Calculated properties

formula & space group & case & functional & remark & isotropic hf interaction constant a of ⁶⁹Ga [MHz] & axial hyperfine coupling constant b of ⁶⁹Ga (with A∥ = a + 2b) [MHz] \\
\hline
wurtzite gallium(III) nitride & P63mc & Mn substituting for Ga neighboring Sc substituting for Ga, charge -1, spin 5/2, about Cs symmetry, nucleus: Ga with 4 N at 1.90 to 1.97 Å, 3.18 Å from the atom with the most spin, mean of 2 alike & DD-PBE0 on HSE06 geometries & the isotropic part lacks core polarization & 8.04 & 0.61 \\